First-principles data

DFT-r2SCAN gives silver metaborate (AgBO2) [Cc, No. 9] a band center of the strongest IR absorption of 1326 1/cm, a highest infrared intensity among the vibrational modes of 1623 km/mol, an infrared intensity sum of 3260 km/mol and a highest longitudinal-optic (LO) polar mode frequency of 1489 1/cm. DFT-r2SCAN predicts that AgBi(CO3)2 [C2/c] has a band center of the strongest IR absorption of 1513 1/cm, a highest infrared intensity among the vibrational modes of 3404 km/mol, an infrared intensity sum of 9291 km/mol and a highest longitudinal-optic (LO) polar mode frequency of 1626 1/cm. r2SCAN+rVV10 and r2SCAN gives La3Cu3Bi4 [I-43d, No. 220] a band center of the strongest IR absorption of 119 1/cm, a highest infrared intensity among the vibrational modes of 734 km/mol, an infrared intensity sum of 1018 km/mol and a highest longitudinal-optic (LO) polar mode frequency of 163 1/cm. r2SCAN+rVV10 and r2SCAN predicts that La5GaTe8 [I-4, No. 82] has a band center of the strongest IR absorption of 106 1/cm, a highest infrared intensity among the vibrational modes of 728 km/mol, an infrared intensity sum of 3780 km/mol and a highest longitudinal-optic (LO) polar mode frequency of 163 1/cm.